1. (010)-oriented intermetallic Ba2PtPd surface (P21/m, No. 11), film 6.9 angstroms in thickness: LDA electron affinity 2.21 eV
2. ordered Ca5N2Se1.5S0.5 (P1, No. 1): PBEsol B0 60 GPa
3. (11-20)-oriented intermetallic PtAg3 surface (R-3m, No. 166), film 8.4 angstroms in thickness: WC (remark: doubtful: it includes the strain energy of another functional's geometry) E_surf 1.61 J/m2
4. intermetallic Co2NiAl5 (I4mm, No. 107): PBEsol B0 146 GPa
5. YAlGe (I4/mmm): HISS electronic DOS in a window of about ±0.4 eV centered on the Fermi energy 0.339 states/eV per atom
6. SnGeO3 (R-3), sheet, 2 layers: vdW-DF ionization potential 5.11 eV
7. strontium scandium silver telluride (Sr2ScAgTe4) (P2/m, No. 10): PET-OMAD-S (machine-learned potential) volume 30.3 Å^3/atom
8. ordered ZnS0.375Se0.375Te0.25 (P3m1, No. 156), Te-site Bi (Bi_Te) (site 1 of 2), substituted fraction x = 1/6: r2SCAN+D3(BJ)-ATM calculated energy of the lowest unoccupied state relative to the highest occupied state 0.000 eV
9. magnesium ruthenium hydride (Mg2RuH6) (Fm-3m, No. 225), neutral Mg-on-Ru antisite defect (Mg_Ru), 72-atom supercell, referenced to the pure elements: vdW-DF3-opt1 (remark: doubtful: it includes the strain energy of another functional's geometry) energy of formation 3.45 eV
10. Se1 Te1 W1 (Pmmn, No. 59), neutral Se-on-Te antisite defect (Se_Te), 24-atom supercell, referenced to the pure elements: HSE06 (remark: doubtful: it includes the strain energy of another functional's geometry) energy of formation -0.71 eV
11. (11-20)-oriented ordered In0.25Ga0.75P0.75Sb0.25 surface (P3m1, No. 156), film 10.1 angstroms in thickness: PBEsol E_surf 0.52 J/m2
12. MgV2O4 (I41/amd), Bi substituting for Mg, 1 in 4: HSE06 (remark: not the ground state) electronic DOS in a window of about ±0.4 eV centered on the Fermi energy 0.032 states/eV per atom, degree of spin polarisation around EF 99.99 %, net μ_spin per cell 17 Bohr magnetons, maximum local spin moment 1.839 Bohr magnetons